Q: What does one-shot HSE06 on r2SCAN+rVV10 orbitals and geometries give for a substrate-free Hf0.5Zr0.5O2 film 2 cation layers thick, cut parallel to the (100) plane of the antipolar Pbca crystal (Miller indices referred to a 10.0 × 5.2 × 5.1 Å cell, alternating Hf and Zr planes, clean surface) (remark: not checked against measurements)?
A: The surface energy (mean of both faces) is 1.68 J/m2, the energy relative to the bulk monoclinic (P21/c) phase is 1443.8 meV per cation and the energy of the crystal that it was cut from relative to the bulk monoclinic (P21/c) phase is 54.8 meV per cation.

Task: estimate the one-shot HSE06 on r2SCAN+rVV10 orbitals and geometries result for a slab model of the tetragonal ZrO2 (001) surface (P42/nmc, free-standing, 6 cation layers) (indexing cell 3.6 × 3.6 × 5.2 Å, biaxial strain: +1.5%, adsorbates: none) (remark: not checked against measurements; it may have no barrier to the lower form; only metastable).
Answer: surface energy (mean of both faces, relative to the equally strained crystal) 1.18 J/m2 and energy relative to the bulk monoclinic (P21/c) phase without strain 457.1 meV per cation

Q: What does r2SCAN+rVV10 give for a slab model of the monoclinic HfO2 (-101) surface (P21/c, free-standing, 8 cation layers) (surface cell: 2 × 1, adsorbates: none) (remark: not checked against measurements)?
A: The surface energy (mean of both faces) is 1.85 J/m2, the energy relative to the bulk monoclinic (P21/c) phase is 500.6 meV per cation and the magnitude of the difference between its faces' vacuum levels is 0.00 eV.

Task: estimate the r2SCAN+rVV10 result for a (0001)-cut slab of B4 (wurtzite, P63mc) AlN with 6 cationic layers and vacuum on both sides (2×2 cell, with 1 × (N³⁻ added on the positive face and N³⁻ taken off on the negative face) per 33 Å² cell) (remark: not checked against measurements; unsure, as the film's gap is nearly or fully closed in r2SCAN+rVV10).
Answer: surface energy (mean of both faces) 3.60 J/m2, energy relative to the bulk wurtzite (P63mc) phase 624.4 meV per cation, energy change from the bare film (per pair of charges put on the faces, negative if favorable) -1.665 eV and vacuum level at the polarization's positive face minus that at its negative face -0.11 eV

Q: What does PBEsol on r2SCAN+rVV10 geometries give for a free-standing (101) film of 4 cation layers cut from anatase (I41/amd) TiO2 (at -2% biaxial strain, bare) (remark: not checked against measurements)?
A: The surface energy (mean of both faces, relative to the equally strained crystal) is 0.57 J/m2 and the magnitude of the difference between its faces' vacuum levels is 0.01 eV.